{"compound": "CdTe", "system": "P_Te-P_Te, charge +1, C2v symmetry", "method": "HSE06 at r2SCAN's lattice", "phosphorus–phosphorus bond distance in the defect centre (cell of 64 sites, Brillouin zone sampled at one point) [angstrom]": 2.161}